Calculated properties

Formula; Symmetry; Case; Functional; Remark; Result
NbIr (101) surface; P4/mmm, tetragonal; 11.4 Å thick layer; HISS; doubtful: it includes the strain energy of another functional's geometry; surface energy 2.3 J/m²
FePt4Pd; P4/mmm; (110) surface, 7.7 Å film; vdW-DF2; -; work function φ 5.3 eV
MgHg3S3Se (11-20) surface; R3m, rhombohedral; 10.4 Å thick layer; HISS+SOC; -; CBM depth below vacuum 4.4 eV
Y2FePt3Ge4; P-4m2, tetragonal; -; r2SCAN-L; -; density of states N(E) averaged over approximately EF ± 0.4 eV 0.494 states/eV per atom
Ni3Sn-type Ti3In; -; Nb_In center, sublattice concentration 1/6; DFT (PBEsol); -; substitutional energy 1.2 eV
In7GaAs7Sb; Cm, monoclinic; V_As^0 center (site 4 of 5), 32-atom simulation cell; hybrid DFT (HSE06); -; "calculated largest eigenvalue gap in the neighborhood of the Fermi level 0.263 eV; calculated energy gap between occupied and unoccupied states 0.000 eV"
PuSbTe (100) surface; P4/nmm, tetragonal; 10.7 Å thick layer; DFT (PBEsol); -; magnetic moment 1.6 μB/atom
B27 TiSi; -; Ag_Si center, sublattice concentration 1/16; HSE03+SOC; -; density of states N(E) averaged over approximately EF ± 0.4 eV 0.406 states/eV per atom
Rb2MgCl2I2; I4/mmm, tetragonal; -; r2SCAN+rVV10; -; harmonic mean of the directional hole effective masses 1.062 m_0
LaAuIn; Pnma, orthorhombic; -; DFT (PBEsol); without LO-TO splitting; maximum zone-center phonon frequency (no LO-TO splitting) 164 cm⁻¹
LaNb2Al4 (100) surface; I4/mmm, tetragonal; 7.0 Å thick layer; hybrid DFT (HSE06); -; density of states N(E) averaged over approximately EF ± 0.2 eV 0.494 states/eV per atom
Ta3Co8Sn; R3m, rhombohedral; -; DFT (r2SCAN); doubtful: it includes the strain energy of another functional's geometry; formation energy per atom 0.0 eV per atom
HMnCl3; -; Cu_Mn center in a sheet, sublattice concentration 1/6; DFT (r2SCAN); not the ground state; "lattice constant a 3.620 Å; cell length b 9.159 Å; distance between the outermost atomic planes 4.806 Å; average of the 6 shortest interatomic distances from the doping site 2.497 Å; per-atom area change ΔA/A0 -1.151 %"
Cu4In2SnSb; Pm, monoclinic; -; DFT (PBEsol); -; formation energy per atom 0.0 eV per atom
KRb2SnPbCl8; P-1, triclinic; -; TM; doubtful: the average over energy may be far from the value at the Fermi level itself, and can even change the other way; density of states N(E) averaged over approximately EF ± 0.4 eV 0.214 states/eV per atom
Ba2NbN3; C2/c; (001) surface, 19.7 Å film; hybrid DFT (HSE06); -; ionization potential (IP) 4.1 eV